Simulation summary

Calculations on neutral aluminum on the silicon site (Al_Si) in AlRhRuSi in F4̄3m, #216 (32 atoms per supercell, pure elements as reference) with PBEsol yield a defect formation energy of -0.86 eV. With r2SCAN+D3(BJ)-ATM, we obtain for a neutral interstitial hydrogen atom (Hᵢ) in AgSrO₂ in P4/mmm, #123 (32 atoms per supercell, pure elements as reference) (remark: doubtful) a defect formation energy of -0.63 eV. With HSE06, we obtain for a neutral scandium vacancy defect (Vac_Sc) (site 2 of 2) in Ag₃PdSc₃O₈ in C2/m, #12 (30 atoms per supercell, pure elements as reference) (remark: doubtful: it includes the strain energy of another functional's geometry) a defect formation energy of 13.39 eV. With r2SCAN+rVV10, we obtain for neutral sulfur on the selenium site (S_Se) in Sn₂SSe in R3m, #160 (28 atoms per supercell, pure elements as reference) (remark: doubtful: it includes the strain energy of another functional's geometry) a defect formation energy of -0.06 eV. With HSE06, we obtain for a neutral zinc vacancy defect (Vac_Zn) in ZnCd₂MgSe₄ in Pm, #6 (32 atoms per supercell, pure elements as reference) (remark: doubtful: it includes the strain energy of another functional's geometry) a defect formation energy of 4.76 eV. With revTPSS, we obtain for a neutral gold interstitial (Auᵢ) in Au₂Pt in I4/mmm, #139 (Pt-rich environment, 27 atoms per supercell) (remark: doubtful: it includes the strain energy of another functional's geometry) a defect formation energy of 5.91 eV. With r²SCAN, we obtain for a neutral iridium vacancy defect (Vac_Ir) in Co₄IrNb in F4̄3m, #216 (24 atoms per supercell, pure elements as reference) a defect formation energy of 3.38 eV. Calculations on a neutral interstitial copper atom (Cuᵢ) in Ge₆SSe₄Te in P1, #1 (24 atoms per supercell, pure elements as reference) with vdW-DF2 (remark: doubtful: it includes the strain energy of another functional's geometry) yield a defect formation energy of 2.79 eV. With WC, we obtain for a neutral rhodium vacancy defect (Vac_Rh) in RhCaGe₂ in C2/m, #12 (32 atoms per supercell, pure elements as reference) (remark: doubtful: it includes the strain energy of another functional's geometry) a defect formation energy of 1.96 eV. With SG4, we obtain for a neutral boron vacancy defect (Vac_B) in Ga₄BAs₅ in R3m, #160 (40 atoms per supercell, pure elements as reference) (remark: doubtful: it includes the strain energy of another functional's geometry) a defect formation energy of 0.07 eV. With SevenNet-l3i5 (machine-learned potential), we obtain for a neutral oxygen vacancy defect (Vac_O) in NbBiO₄ in I4₁/a, #88 (24 atoms per supercell, pure elements as reference) a defect formation energy of 5.22 eV. With SevenNet-0 (machine-learned potential), we obtain for neutral germanium on the tin site (Ge_Sn) (site 5 of 5) in Sn₅Ge₉ in Cm, #8 (Ge-rich environment, 42 atoms per supercell) a defect formation energy of 0.06 eV. With N12, we obtain for a neutral palladium vacancy defect (Vac_Pd) in CuPdBa₂P₂ in P6̄m2, #187 (24 atoms per supercell, pure elements as reference) (remark: doubtful: it includes the strain energy of another functional's geometry) a defect formation energy of 1.35 eV. With r²SCAN, we obtain for neutral tungsten on the manganese site (W_Mn) in Mn₄CrW in F4̄3m, #216 (24 atoms per supercell, pure elements as reference) (remark: doubtful: the cells may differ in a second way, such as a distortion that only some of them made, so their differences needn't come from the stated change) a defect formation energy of 0.17 eV. With r²SCAN, we obtain for a neutral interstitial hydrogen atom (Hᵢ) in RhRuHf₂ in Fm3̄m, #225 (32 atoms per supercell, pure elements as reference) a defect formation energy of 0.24 eV. With LDA, we obtain for a neutral zinc interstitial (Znᵢ) in Al₂Zn₃Te₆ in R3, #146 (33 atoms per supercell, pure elements as reference) (remark: doubtful: it includes the strain energy of another functional's geometry) a defect formation energy of 0.93 eV.